Crystal	Symmetry	Case	measured	Functional	Result
Ag2HgSnS4	I-42m	+0.5% uniaxial strain along [001]	unstrained Ag2HgSnS4 (orthorhombic): band gap 1.38 eV (298 K)	LDA	calculated band gap 0.00 eV
Mg2YSi2	P4/mmm	-	-	r²SCAN	density of states within about 0.2 eV of the Fermi level 0.314 states/eV per atom